Simulation summary

compound; symmetry; method; result
Pb2GeI6; R-3m, No. 166; r²SCAN shifted to the HSE06 gap + SOC; "refractive index at long wavelengths 2.64; electronic permittivity 6.99; refractive index at 589 nm 3.02; birefringence at long wavelengths 0.086; birefringence at 589 nm 0.208; onset of direct absorption at 1 per μm 2.25 eV"
C8H18N4O4; P21/c; r²SCAN+rVV10 shifted to the HSE06 gap; "refractive index at long wavelengths 1.63; electronic permittivity 2.67; refractive index at 589 nm 1.66; birefringence at long wavelengths 0.206; birefringence at 589 nm 0.231; Abbe number 42"